Cu₃InO₃ (space group #2) by DFT-r2SCAN → V/N 13.4 Å^3/atom
AlFe₄Ge₂Si₄ (space group #139), non-spin-polarized by DFT-r2SCAN → mass density 5.78 g/cm³, cohesive energy (E_coh) 4.54 eV per atom, density of states at the Fermi energy 0.359 per eV per atom
MnPdZn (space group #123) by DFT-r2SCAN → ΔE_f -0.40 eV per atom
Ag₃AlGe₂ (space group #51) by DFT-r2SCAN → ΔE_f 0.00 eV per atom
CrMnTe₃Zn (space group #156) by r²SCAN+rVV10 → mass density 6.11 g/cm³, signed distance to the hull of all other phases (positive above) 35 meV per atom, cohesive energy (E_coh) 3.20 eV per atom, density of states at the Fermi energy 0.15 per eV per atom
CuGaGeP₃ (space group #3) by r²SCAN+rVV10 → V/N 18.6 Å^3/atom
Fe₄Si₂Zr (space group #136), double counting: fixed, bands: r2scan, kelvin: 600 by r²SCAN+DMFT at 600 K with a fixed double counting, paramagnetic → E_g (DMFT, paramagnetic) 0.0 eV, largest long-lived local moment along one axis in paramagnetic DMFT 0.50 μ_B, maximum DMFT instantaneous local moment √⟨m_z²⟩ 1.79 μ_B
MnMo(111) (space group #227) by DFT-PBEsol → WF 3.96 eV
B₃HO₅ (space group #4) by DFT-HSE06 → calculated smallest valence-to-conduction band separation at the same k-point 9.97 eV
HfRu₂Te₆ (space group #58) by r²SCAN+rVV10 → total magnetic moment per atom 0.00 μB per atom
Rb3AgO(NO3)F (space group P-6) by DFT-HSE06 → calculated smallest valence-to-conduction band separation at the same k-point 1.99 eV
NaMgAlIrO6 (space group C2) by r²SCAN+rVV10 → total magnetic moment per atom 0.00 μB per atom
CuF₃H₄N (space group #43) by r²SCAN+U → mass density 2.93 g/cm³, signed distance to the hull of all other phases (positive above) 24 meV per atom
BaMoO₃ (space group #123) by r²SCAN+U → modulus of elasticity in shear 97 GPa, Young's modulus 245 GPa; vs experiment: BaMoO3 (cubic perovskite, Pm-3m): shear modulus = 94 GPa
Na2LaSe (space group P4/nmm) by DFT-PBEsol → total magnetic moment per atom 0.00 μB per atom
In3B4 (space group R-3m) by DFT-r2SCAN → V/N 16.2 Å^3/atom
Mn3Si8B48 (space group Pm) by DFT-r2SCAN → ΔE_f -0.06 eV per atom
Al₆CrFeHf₃Zr (space group #156), double counting: fixed, bands: pbesol, kelvin: 300 by PBEsol+DMFT at 300 K with a fixed double counting, paramagnetic → E_g (DMFT, paramagnetic) 0.0 eV, mass renormalisation factor within DMFT 2.45, Sommerfeld parameter γ per f.u. in dynamical mean-field theory (DMFT) 49.6 mJ/(mol K²), largest long-lived local moment along one axis in paramagnetic DMFT 1.42 μ_B, maximum DMFT instantaneous local moment √⟨m_z²⟩ 2.66 μ_B
La₂MgSnTe₆ (space group #129) by r²SCAN+rVV10 → mass density 6.37 g/cm³, signed distance to the hull of all other phases (positive above) 28 meV per atom, cohesive energy (E_coh) 4.10 eV per atom, density of states at the Fermi energy 0.11 per eV per atom
LiMgN₈Sc₅V₂ (space group #156) by DFT-r2SCAN → max. atomic moment 1.51 μ_B, magnetization 0.13 T, Fermi-level spin polarization magnitude 89 %, ferromagnetic stabilization energy relative to the lowest competing magnetic order -27 meV per magnetic atom
BiCoO₆SbSr (space group #2) by r²SCAN+U → V/N 12.8 Å^3/atom
AlNS₂Ti (space group #12) by r²SCAN+rVV10 → total magnetic moment per atom 0.00 μB per atom
Ga₂S₄Zn(311) (space group #227) by DFT-PBEsol → γ_surf 0.46 J m-2
Al₃BC₃(101̄0) (space group #194) by DFT-r2SCAN → IP 4.82 eV
AsCd₂FSe₄ (space group #11) by r²SCAN+rVV10 → ΔE_f -0.69 eV per atom
Ti3NbCo8Al4 (space group Pm-3m), double counting: fixed, bands: r2scan, kelvin: 600 by r²SCAN+DMFT at 600 K with a fixed double counting → spectral weight on magnetic ions normalised to the total at the poorer edge of the DMFT energy gap, assigned 0 if there is no gap or a broad band sets it 0.00 %
Ag₂Cs₄S₈SiW (space group #5) by DFT-HSE06 → mass density 3.83 g/cm³, signed distance to the hull of all other phases (positive above) 36 meV per atom
Au₃Os₅Ta₁₂W₁₂(100) (space group #204) by DFT-r2SCAN → γ_surf 2.95 J m-2
Ag₂CdGeTe₄ (space group #121) by r²SCAN+rVV10 → modulus of elasticity in shear 13 GPa, Young's modulus 37 GPa
Fe₂O₃ (space group #24) by r²SCAN+U → total magnetic moment per atom 0.50 μB per atom; vs experiment: Fe2O3 (maghemite (γ)): saturation moment per atom = 0.486 μB (0 K)
Ca₃O₅Ti (space group #11) by DFT-r2SCAN → ΔE_f -3.33 eV per atom
O₂Zr (space group #85) by DFT-r2SCAN → ΔE_f -3.69 eV per atom; vs experiment: O2Zr (monoclinic, P21/c): formation enthalpy = -261.5 kcal/mol (298 K)